We ran PBEsol on CeScSi-type TbTiGe and found that its current-weighted average electron MFP ⟨ℓ⟩ at room temperature is 2.7 nm and its transport spin polarization P (majority minus minority) is 39 %.